Compound  Space group  Case  Method  Result
Sr2BiGaO6  I4/m  CB electrons  HSE06+SOC  max. power factor/τ (T = 300 K) 2.3 ×10¹⁰ W/(m K² s); max. power factor/τ (T = 600 K) 6.3 ×10¹⁰ W/(m K² s); max. power factor/τ (T = 900 K) 11 ×10¹⁰ W/(m K² s)
poitevinite (CuSO4·H2O)  -  at 300 K  r2SCAN  phonon frequency at which cumulative κ_lat reaches 50% of the total 56 1/cm; phonon frequency at which cumulative κ_lat reaches 90% of the total 164 1/cm
ScTiO  P4/nmm  -  r2SCAN  mean atomic volume 13.3 A^3/atom
rhombohedral Sb2Se3  -  -  r²SCAN+rVV10  rms displacement of Sb along c at 298 K 0.152 angstrom; r.m.s. amplitude of thermal vibration of Sb transverse to the c-axis at T = 298 K 0.114 angstrom; rms displacement of Se along c at 298 K 0.116 angstrom; r.m.s. amplitude of thermal vibration of Se transverse to the c-axis at T = 298 K 0.112 angstrom
Ba3WO6  P-1  CB electrons  r²SCAN+SOC  thermopower S with 1e+18 carriers/cm³ at 300 K -563 uV/K; thermopower S with 1e+19 carriers/cm³ at 300 K -367 uV/K; thermopower S with 1e+20 carriers/cm³ at 300 K -184 uV/K; thermopower S with 1e+21 carriers/cm³ at 300 K -58 uV/K
defect chalcopyrite ZnGa2S4  -  CB electrons  HSE06+SOC  thermopower S with 1e+18 carriers/cm³ at 300 K -314 uV/K; thermopower S with 1e+19 carriers/cm³ at 300 K -136 uV/K; thermopower S with 1e+20 carriers/cm³ at 300 K -37 uV/K
γ-Ag3SI  -  -  r2SCAN  highest polar LO phonon frequency 262 1/cm
melilite-type Ba2MnSi2O7  -  -  r²SCAN+U and HSE06  optical permittivity ε_opt 2.84; ionic part of the relative permittivity 5.55; refr. index 1.68; optical anisotropy Δn 0.006; reflectivity below the band gap 0.065; clamped-ion polarisability 17.0 Å³ per formula unit